{"compound": "Hf2ZrNbN3", "space_group": "R3m", "method": "GGA-PBEsol", "lowest optical phonon at the zone centre (negative if imaginary) [cm⁻¹]": 58.45}
{"compound": "Ga2Ge2O7", "space_group": "#14", "method": "MACE-MPA-0 (machine-learned potential)", "lowest optical phonon at the zone centre (negative if imaginary) [cm⁻¹]": 52.65}
{"compound": "CoAl3", "space_group": "P63/mmc", "method": "BEEF-vdW", "lowest optical phonon at the zone centre (negative if imaginary) [cm⁻¹]": 116.7}
{"compound": "AgCuTeO", "space_group": "P4/nmm", "method": "MACE-MPA-0 (machine-learned potential)", "lowest optical phonon at the zone centre (negative if imaginary) [cm⁻¹]": 19.17}
{"compound": "Zr2Zn3", "space_group": "#127", "method": "GGA-PBEsol", "lowest optical phonon at the zone centre (negative if imaginary) [cm⁻¹]": 59.12}
{"compound": "Rh2Co", "space_group": "P-3m1", "method": "GGA-PBEsol", "lowest optical phonon at the zone centre (negative if imaginary) [cm⁻¹]": 76.42}
{"compound": "Zr2TiN", "space_group": "#71", "method": "PET-OMAD-S (machine-learned potential)", "lowest optical phonon at the zone centre (negative if imaginary) [cm⁻¹]": 151.2}
{"compound": "Sc5RuPd4", "space_group": "#123", "method": "PET-OMat-S (machine-learned potential)", "lowest optical phonon at the zone centre (negative if imaginary) [cm⁻¹]": 48.58}
{"compound": "TiSn4S8Se2", "space_group": "#12", "method": "PET-OMAD-S+D3(BJ) (machine-learned potential)", "lowest optical phonon at the zone centre (negative if imaginary) [cm⁻¹]": 44.49}
{"compound": "Ta2RuPt", "space_group": "#12", "method": "PET-OMat-S (machine-learned potential)", "lowest optical phonon at the zone centre (negative if imaginary) [cm⁻¹]": 49.79}
{"compound": "ordered Ga0.2Al0.8N", "space_group": "#82", "method": "GGA-PBEsol", "lowest optical phonon at the zone centre (negative if imaginary) [cm⁻¹]": 246.0, "mean electronic relative permittivity": 4.840, "long-wavelength refractive index (mean over directions)": 2.200, "birefringence (extraordinary less ordinary index)": -0.001}
{"compound": "CdGa2GeO6", "space_group": "#15", "method": "GGA-PBEsol", "lowest optical phonon at the zone centre (negative if imaginary) [cm⁻¹]": 20.85, "mean electronic relative permittivity": 3.870, "long-wavelength refractive index (mean over directions)": 1.967}
{"compound": "Nb6C5N", "space_group": "#162", "method": "PET-OMat-S (machine-learned potential)", "lowest optical phonon at the zone centre (negative if imaginary) [cm⁻¹]": 159.2}
{"compound": "Ba2Ca2SbBiS", "space_group": "#107", "method": "SevenNet-0 (machine-learned potential)", "lowest optical phonon at the zone centre (negative if imaginary) [cm⁻¹]": 34.95}
{"compound": "BaAu2Ga2", "space_group": "I4/mmm", "method": "PET-OMat-S (machine-learned potential)", "lowest optical phonon at the zone centre (negative if imaginary) [cm⁻¹]": 53.22}
{"compound": "SrAg2GeS4", "space_group": "#23", "method": "PET-MAD-S 1.6 (machine-learned potential)", "lowest optical phonon at the zone centre (negative if imaginary) [cm⁻¹]": 55.11}